Task: estimate the r²SCAN result for monoclinic FeCr₇N₈ in P2/m.
Answer: shear modulus 185 GPa and Young's modulus 449 GPa